[PBEsol ΔSCF on r²SCAN+rVV10 geometries] amorphous HfO2 with 6.7 OH per nm², surface Hf atom (bonded to 6 O, and to Cl of the adsorbate; 3.2 Å below the adsorbate-free surface's top heavy atom; one of 2 alike) beside reacted WCl6 (split into Cl5W (on Hf and O) and Cl (on Hf)), coverage 0.84 per nm² (remark: its lab check passed, but had no case like this; one small patch, and a learned potential made the glass; its calibration, in a metal, may not carry over; other products may be lower; less sure for a transition metal in a compound): EB(Hf 4f7/2) (adsorbate-free surface E_vac = 0, calibrated to one experimental line) = 20.81 eV